Task: estimate the r2SCAN + spin-orbit coupling result for conduction electrons in Ba₃O₇Ti₂ (No. 42).
Answer: Seebeck coefficient at 900 K (doping 1e+18 per cm³) -713 μV/K, Seebeck coefficient at 900 K (doping 1e+19 per cm³) -515 μV/K, Seebeck coefficient at 900 K (doping 1e+20 per cm³) -317 μV/K and Seebeck coefficient at 900 K (doping 1e+21 per cm³) -130 μV/K

Task: estimate the r2SCAN + spin-orbit coupling result for hole transport in MgNa₂O₁₂Si₅ clinopyroxene (remark: The holes are so heavy that they may hop rather than move in bands, which the calculation assumes).
Answer: Seebeck coefficient at 900 K (doping 1e+18 per cm³) 861 μV/K, Seebeck coefficient at 900 K (doping 1e+19 per cm³) 663 μV/K, Seebeck coefficient at 900 K (doping 1e+20 per cm³) 465 μV/K and Seebeck coefficient at 900 K (doping 1e+21 per cm³) 266 μV/K

Q: What does HSE06 + spin-orbit coupling give for conduction electrons in AsBiCa₂O₆ (No. 36)?
A: The Seebeck coefficient at 900 K (doping 1e+18 per cm³) is -683 μV/K, the Seebeck coefficient at 900 K (doping 1e+19 per cm³) is -485 μV/K, the Seebeck coefficient at 900 K (doping 1e+20 per cm³) is -287 μV/K and the Seebeck coefficient at 900 K (doping 1e+21 per cm³) is -91 μV/K.

Q: What does HSE06 + spin-orbit coupling give for conduction electrons in As₂K₂Pd (No. 63)?
A: The Seebeck coefficient at 900 K (doping 1e+18 per cm³) is -781 μV/K, the Seebeck coefficient at 900 K (doping 1e+19 per cm³) is -590 μV/K, the Seebeck coefficient at 900 K (doping 1e+20 per cm³) is -391 μV/K and the Seebeck coefficient at 900 K (doping 1e+21 per cm³) is -195 μV/K.

Task: estimate the r2SCAN + spin-orbit coupling result for hole transport in BiRbS₂ (No. 166) (remark: The undoped crystal's own electrons and holes change the coefficient by 10 μV/K or more up to 10¹⁸ per cm³ at 900 K, and the second set's often at heavier doping and lower temperature too. Those values hang on the gap, and on giving electrons and holes the same relaxation time. r2SCAN usually makes a gap too narrow. HSE06 gives these bands a gap of 1.49 eV).
Answer: Seebeck coefficient at 900 K (doping 1e+18 per cm³) 593 μV/K, Seebeck coefficient at 900 K (doping 1e+19 per cm³) 644 μV/K, Seebeck coefficient at 900 K (doping 1e+20 per cm³) 449 μV/K and Seebeck coefficient at 900 K (doping 1e+21 per cm³) 248 μV/K

Q: What does HSE06 + spin-orbit coupling give for hole transport in Ge₃O₉Sb₂ (No. 176)?
A: The Seebeck coefficient at 900 K (doping 1e+18 per cm³) is 696 μV/K, the Seebeck coefficient at 900 K (doping 1e+19 per cm³) is 498 μV/K, the Seebeck coefficient at 900 K (doping 1e+20 per cm³) is 302 μV/K and the Seebeck coefficient at 900 K (doping 1e+21 per cm³) is 120 μV/K.

Q: What does r2SCAN + spin-orbit coupling give for conduction electrons in ordered PtSe₀.₅S₀.₅ (No. 115) (remark: The undoped crystal's own electrons and holes change the coefficient by 10 μV/K or more up to 10¹⁹ per cm³ at 600 K and up to 10¹⁹ at 900 K, and the second set's often at heavier doping and lower temperature too. Those values hang on the gap, and on giving electrons and holes the same relaxation time. r2SCAN usually makes a gap too narrow. HSE06 gives these bands a gap of 1.38 eV)?
A: The Seebeck coefficient at 900 K (doping 1e+18 per cm³) is -21 μV/K, the Seebeck coefficient at 900 K (doping 1e+19 per cm³) is -149 μV/K, the Seebeck coefficient at 900 K (doping 1e+20 per cm³) is -251 μV/K and the Seebeck coefficient at 900 K (doping 1e+21 per cm³) is -116 μV/K.

Q: What does HSE06 + spin-orbit coupling give for conduction electrons in barium aluminum borate difluoride (No. 190)?
A: The Seebeck coefficient at 900 K (doping 1e+18 per cm³) is -534 μV/K, the Seebeck coefficient at 900 K (doping 1e+19 per cm³) is -338 μV/K and the Seebeck coefficient at 900 K (doping 1e+20 per cm³) is -157 μV/K.

Q: What does r2SCAN + spin-orbit coupling give for hole transport in Janus SSeSn (No. 156) (remark: The undoped crystal's own electrons and holes change the coefficient by 10 μV/K or more up to 10¹⁸ per cm³ at 900 K, and the second set's often at heavier doping and lower temperature too. Those values hang on the gap, and on giving electrons and holes the same relaxation time. r2SCAN usually makes a gap too narrow. HSE06 gives these bands a gap of 1.48 eV)?
A: The Seebeck coefficient at 900 K (doping 1e+18 per cm³) is 384 μV/K, the Seebeck coefficient at 900 K (doping 1e+19 per cm³) is 586 μV/K, the Seebeck coefficient at 900 K (doping 1e+20 per cm³) is 396 μV/K and the Seebeck coefficient at 900 K (doping 1e+21 per cm³) is 216 μV/K.

Task: estimate the HSE06 + spin-orbit coupling result for electrons in AgBi2S3Cl (P21/m).
Answer: Seebeck coefficient at 900 K (doping 1e+18 per cm³) -580 μV/K, Seebeck coefficient at 900 K (doping 1e+19 per cm³) -409 μV/K, Seebeck coefficient at 900 K (doping 1e+20 per cm³) -226 μV/K and Seebeck coefficient at 900 K (doping 1e+21 per cm³) -83 μV/K

Task: estimate the r2SCAN + spin-orbit coupling result for conduction electrons in LaO₆Sr₂Ta (No. 14).
Answer: Seebeck coefficient at 900 K (doping 1e+18 per cm³) -722 μV/K, Seebeck coefficient at 900 K (doping 1e+19 per cm³) -525 μV/K, Seebeck coefficient at 900 K (doping 1e+20 per cm³) -333 μV/K and Seebeck coefficient at 900 K (doping 1e+21 per cm³) -168 μV/K

Q: What does r2SCAN + spin-orbit coupling give for hole transport in ordered Hg₀.₈Cd₀.₂Te₀.₂Se₀.₈ (No. 119) (remark: The undoped crystal's own electrons and holes change the coefficient by 10 μV/K or more up to 10¹⁹ per cm³ at 300 K, up to 10²⁰ at 600 K and up to 10²⁰ at 900 K, and the second set's often at heavier doping and lower temperature too. Those values, of which some even have their sign reversed, hang on the gap, and on giving electrons and holes the same relaxation time. r2SCAN can close a real gap)?
A: The Seebeck coefficient at 900 K (doping 1e+18 per cm³) is -61 μV/K, the Seebeck coefficient at 900 K (doping 1e+19 per cm³) is -42 μV/K, the Seebeck coefficient at 900 K (doping 1e+20 per cm³) is 131 μV/K and the Seebeck coefficient at 900 K (doping 1e+21 per cm³) is 106 μV/K.

Q: What does r2SCAN + spin-orbit coupling give for hole transport in Bi₄S₇Sn (No. 164) (remark: The undoped crystal's own electrons and holes change the coefficient by 10 μV/K or more up to 10¹⁸ per cm³ at 300 K, up to 10²⁰ at 600 K and up to 10²⁰ at 900 K, and the second set's often at heavier doping and lower temperature too. Those values, of which some even have their sign reversed, hang on the gap, and on giving electrons and holes the same relaxation time. r2SCAN usually makes a gap too narrow. HSE06 gives these bands a gap of 0.50 eV)?
A: The Seebeck coefficient at 900 K (doping 1e+18 per cm³) is -111 μV/K, the Seebeck coefficient at 900 K (doping 1e+19 per cm³) is -100 μV/K, the Seebeck coefficient at 900 K (doping 1e+20 per cm³) is 76 μV/K and the Seebeck coefficient at 900 K (doping 1e+21 per cm³) is 149 μV/K.

Q: What does r2SCAN + spin-orbit coupling give for conduction electrons in cobalt diarsenide (No. 58) (remark: The undoped crystal's own electrons and holes change the coefficient by 10 μV/K or more up to 10²¹ per cm³ at 300 K, up to 10²¹ at 600 K and up to 10²¹ at 900 K, and the second set's often at heavier doping and lower temperature too. Those values hang on the overlap, and on giving electrons and holes the same relaxation time. r2SCAN can close a real gap. HSE06 gives these bands no gap)?
A: The Seebeck coefficient at 900 K (doping 1e+18 per cm³) is -23 μV/K, the Seebeck coefficient at 900 K (doping 1e+19 per cm³) is -23 μV/K, the Seebeck coefficient at 900 K (doping 1e+20 per cm³) is -22 μV/K and the Seebeck coefficient at 900 K (doping 1e+21 per cm³) is -21 μV/K.

Task: estimate the r2SCAN + spin-orbit coupling result for conduction electrons in F₂OPt (No. 29) (remark: The undoped crystal's own electrons and holes change the coefficient by 10 μV/K or more up to 10¹⁸ per cm³ at 600 K and up to 10¹⁹ at 900 K, and the second set's often at heavier doping and lower temperature too. Those values hang on the gap, and on giving electrons and holes the same relaxation time. r2SCAN usually makes a gap too narrow. HSE06 gives these bands a gap of 2.24 eV).
Answer: Seebeck coefficient at 900 K (doping 1e+18 per cm³) -401 μV/K, Seebeck coefficient at 900 K (doping 1e+19 per cm³) -494 μV/K, Seebeck coefficient at 900 K (doping 1e+20 per cm³) -355 μV/K and Seebeck coefficient at 900 K (doping 1e+21 per cm³) -179 μV/K

Q: What does HSE06 + spin-orbit coupling give for hole transport in scandium carbodiimide (No. 167)?
A: The Seebeck coefficient at 900 K (doping 1e+18 per cm³) is 855 μV/K, the Seebeck coefficient at 900 K (doping 1e+19 per cm³) is 657 μV/K, the Seebeck coefficient at 900 K (doping 1e+20 per cm³) is 458 μV/K and the Seebeck coefficient at 900 K (doping 1e+21 per cm³) is 259 μV/K.